First-principles data

We ran r2SCAN+rVV10 on rescaled PBEsol geometries on the solute Cd on the (100) surface of Ni (space group Fm-3m) (unreconstructed, with the step along [011], on the vicinal (9 -1 1) surface with terraces 11.0 Å wide, one Cd per 7.3 Å of step, with Cd as an adatom on the terrace) and found that its μ(Cd) is 0.0 Bohr magnetons.